Computed values

Q: What does MS0 give for A15 PtCr3 (Pm-3n)?
A: The D(E) averaged from about 0.2 eV below to about 0.2 eV above EF is 1.411 states/eV per atom.

Q: What does HSE06 give for CuPd2Mg (P4/mmm)?
A: The D(E) averaged from about 0.2 eV below to about 0.2 eV above EF is 0.140 states/eV per atom.

Task: estimate the r²SCAN+SOC result for AlZr4C2As (P-6m2).
Answer: D(E) averaged from about 0.2 eV below to about 0.2 eV above EF 0.440 states/eV per atom

Q: What does optPBE-vdW give for RhLa2 (Fm-3m)?
A: The D(E) averaged from about 0.2 eV below to about 0.2 eV above EF is 1.180 states/eV per atom, the mean Fermi velocity ⟨vF⟩ is 3.770 10⁵ m/s, the second-order elastic constant C11 is 104.0 GPa, the second-order elastic constant C12 is 32.16 GPa and the second-order elastic constant C44 is -4.65 GPa.

Q: What does r²SCAN give for InAuNi2 (P4/mmm)?
A: The D(E) averaged from about 0.2 eV below to about 0.2 eV above EF is 0.309 states/eV per atom, the Hill shear modulus is 64.46 GPa, the Hill-averaged Young's modulus is 171.0 GPa, the second-order elastic constant C11 is 241.8 GPa, the second-order elastic constant C12 is 115.6 GPa and the second-order elastic constant C13 is 141.2 GPa.

Task: estimate the LDA (VWN)+SOC result for NbRu2 (Fd-3m).
Answer: D(E) averaged from about 0.2 eV below to about 0.2 eV above EF 1.233 states/eV per atom

Q: What does r²SCAN+SOC give for LaTi2GaC (P4/mmm) (remark: doubtful: the cells may be in different spin or electronic states, so their differences needn't come from the stated change)?
A: The D(E) averaged from about 0.2 eV below to about 0.2 eV above EF is 0.674 states/eV per atom.

Q: What does PBEsol give for Ti2Nb2CN2 (Imm2) (same cell size and shape as Nb2Mo2CN2)?
A: The D(E) averaged from about 0.2 eV below to about 0.2 eV above EF is 0.480 states/eV per atom.

Task: estimate the r²SCAN+rVV10 result for Ag2ZnPbTe4 (I-42m).
Answer: D(E) averaged from about 0.2 eV below to about 0.2 eV above EF 0.314 states/eV per atom

Q: What does r²SCAN+rVV10 give for ordered Ti0.75Zr0.25 (Cmmm)?
A: The D(E) averaged from about 0.2 eV below to about 0.2 eV above EF is 1.617 states/eV per atom and the mean Fermi velocity ⟨vF⟩ is 3.287 10⁵ m/s.

Task: estimate the HSE06 result for Ru2MoZr3 (P4/mmm).
Answer: D(E) averaged from about 0.2 eV below to about 0.2 eV above EF 0.504 states/eV per atom

Task: estimate the LDA result for Sr2HfAlO6 (Fm-3m).
Answer: D(E) averaged from about 0.2 eV below to about 0.2 eV above EF 0.451 states/eV per atom

Q: What does HSE06 give for Al3Pt4Ti (P4/mmm) (same cell size and shape as TiRh4Al3)?
A: The D(E) averaged from about 0.2 eV below to about 0.2 eV above EF is 0.365 states/eV per atom.

Task: estimate the r²SCAN+SOC result for ε-SnCu3 (Pmmn) (under biaxial strain of +0.8% in the (001) plane).
Answer: D(E) averaged from about 0.2 eV below to about 0.2 eV above EF 0.256 states/eV per atom, strain energy 0.832 meV/atom and mean in-plane stress (negative in compression) 1.204 GPa

Q: What does WC give for CuNiRhHf (Pmmm)?
A: The D(E) averaged from about 0.2 eV below to about 0.2 eV above EF is 0.295 states/eV per atom and the mean Fermi velocity ⟨vF⟩ is 2.886 10⁵ m/s.

Q: What does r²SCAN give for InPt3C (Pm-3m)?
A: The D(E) averaged from about 0.2 eV below to about 0.2 eV above EF is 0.441 states/eV per atom.

Q: What does r²SCAN+rVV10 give for Ti2S3 (R-3m)?
A: The D(E) averaged from about 0.2 eV below to about 0.2 eV above EF is 0.435 states/eV per atom.

Task: estimate the HSE06 result for LaCuAl2Ga (I4mm) (-3% biaxial strain in the (001) plane).
Answer: D(E) averaged from about 0.2 eV below to about 0.2 eV above EF 0.183 states/eV per atom, strain energy 12.95 meV/atom and mean in-plane stress (negative in compression) -3.788 GPa

Task: estimate the r²SCAN result for GaV (Cmcm) (+1.5% biaxial strain in (001), no Poisson relaxation).
Answer: D(E) averaged from about 0.2 eV below to about 0.2 eV above EF 0.501 states/eV per atom, mean Fermi velocity ⟨vF⟩ 2.904 10⁵ m/s, strain energy 6.516 meV/atom and mean in-plane stress (negative in compression) 4.779 GPa

Task: estimate the HSE06 result for TaPd5 (Cmmm) (+2.4% biaxial strain in the (010) plane).
Answer: D(E) averaged from about 0.2 eV below to about 0.2 eV above EF 0.373 states/eV per atom, strain energy 12.44 meV/atom and mean in-plane stress (negative in compression) 5.107 GPa

Q: What does SCAN give for CuLiV4C2 (P-6m2)?
A: The D(E) averaged from about 0.2 eV below to about 0.2 eV above EF is 0.744 states/eV per atom.

Q: What does SG4 give for Zn3SiAl (P6_3mc) (same cell size and shape as Zn3GaAl) (remark: doubtful: the k-mesh, or the interpolation on it, may be too coarse)?
A: The D(E) averaged from about 0.2 eV below to about 0.2 eV above EF is 0.283 states/eV per atom.

Task: estimate the WC result for Hf3ZrRh2 (P4/mmm) (on the lattice of Hf3TaRh2).
Answer: D(E) averaged from about 0.2 eV below to about 0.2 eV above EF 0.771 states/eV per atom

Q: What does r²SCAN+SOC give for ZrNbCGe (P-6m2)?
A: The D(E) averaged from about 0.2 eV below to about 0.2 eV above EF is 0.530 states/eV per atom.

Task: estimate the PBEsol result for Al5Nb3 (Pmmm).
Answer: D(E) averaged from about 0.2 eV below to about 0.2 eV above EF 0.552 states/eV per atom, Hill shear modulus 73.74 GPa, Hill-averaged Young's modulus 188.3 GPa, Poisson's ratio (Voigt–Reuss–Hill average) 0.277, longitudinal acoustic velocity (polycrystalline average) 6.687 km s⁻¹ and transverse elastic wave velocity in the polycrystal 3.713 km s⁻¹

Q: What does HSE06 give for Zn3AuIr2 (Cmmm)?
A: The D(E) averaged from about 0.2 eV below to about 0.2 eV above EF is 0.156 states/eV per atom.

Task: estimate the HSE06 result for Pd5MgSe (P4/mmm) (same cell size and shape as MgPd5Te).
Answer: D(E) averaged from about 0.2 eV below to about 0.2 eV above EF 0.254 states/eV per atom

Task: estimate the mBEEF result for WC-type ZrTe (+2.4% biaxial strain in (10-10), no Poisson relaxation).
Answer: D(E) averaged from about 0.2 eV below to about 0.2 eV above EF 0.148 states/eV per atom, strain energy 19.02 meV/atom and mean in-plane stress (negative in compression) 5.221 GPa

Task: estimate the HSE06 result for NiAs-type ScTe (P6_3/mmc) (uniaxially strained by -1% along [1-100]).
Answer: D(E) averaged from about 0.2 eV below to about 0.2 eV above EF 0.518 states/eV per atom, mean Fermi velocity ⟨vF⟩ 4.737 10⁵ m/s, strain energy 0.670 meV/atom and applied uniaxial stress (σ > 0 for tension) -0.715 GPa

Task: estimate the rVV10 result for NiAs-type TiSe (+2% biaxial strain in (11-20), no Poisson relaxation).
Answer: D(E) averaged from about 0.2 eV below to about 0.2 eV above EF 0.712 states/eV per atom, strain energy 11.03 meV/atom and mean in-plane stress (negative in compression) 4.804 GPa

Task: estimate the vdW-DF3-opt2 result for WMoSn (I4/mmm) (+1% biaxial strain in the (001) plane).
Answer: D(E) averaged from about 0.2 eV below to about 0.2 eV above EF 0.365 states/eV per atom

Task: estimate the r²SCAN result for Sn2In2Ca (P-3m1) (same cell size and shape as CaIn2Ge2).
Answer: D(E) averaged from about 0.2 eV below to about 0.2 eV above EF 0.142 states/eV per atom, direction-averaged ωp 2.741 eV, ħω_p,ab 3.031 eV, c-axis Drude plasma frequency 2.041 eV, bulk resistivity × MFP, directional mean 50.51 10⁻¹⁶ Ω m² and ρ0λ within the basal plane 41.61 10⁻¹⁶ Ω m²